Simulation summary

With DFT-r2SCAN, we obtain for ScRhAuZn (I-4m2) a ΔEf of -0.71 eV per atom.

With DFT-r2SCAN, we obtain for Ba2La3Cu2CmO10 (Amm2) a ΔEf of -2.86 eV per atom.

Calculations on Ta4AuAlC2 (P-6m2) with DFT-r2SCAN yield a ΔEf of -0.54 eV per atom.

With DFT-r2SCAN, we obtain for KBa2Nb3O10 (P4/mmm) a ΔEf of -3.03 eV per atom.

With DFT-r2SCAN, we obtain for TiAl3-type Pd3In (I4/mmm) a ΔEf of -0.50 eV per atom.

Calculations on RbK2Cu3Sb2 (R-3m) with r²SCAN+rVV10 yield a ΔEf of -0.28 eV per atom.

With DFT-r2SCAN, we obtain for Cs3Au2Br (Immm) a ΔEf of -0.87 eV per atom.

Calculations on Na2LiPt2O6 (C2/m) with DFT-r2SCAN yield a ΔEf of -1.22 eV per atom.

With DFT-r2SCAN, we obtain for FeRhCu (I4mm) a ΔEf of -0.07 eV per atom.

With r²SCAN+U, we obtain for Fr2CoF6 (Fm-3m) a ΔEf of -2.48 eV per atom.

With r²SCAN+rVV10, we obtain for EuMg2Sb2 (P-3m1) a ΔEf of -0.91 eV per atom.

With DFT-r2SCAN, we obtain for FeN4 (iron tetranitride) (C2/m) a ΔEf of 0.43 eV per atom.